formula, space group, experiment, theory, B_0 [GPa]
LiCaIr4Ge4, P4/mmm, -, r2SCAN, 127
MgBe₂Te₃, Cmc2₁, -, r2SCAN, 51
LiTiIrAl, F4̄3m, -, r2SCAN, 153
NiO (nickel(II) oxide), Fm3̄m, "bulk modulus = 199 GPa (bunsenite, 298 K, isothermal)", r²SCAN+U+rVV10, 219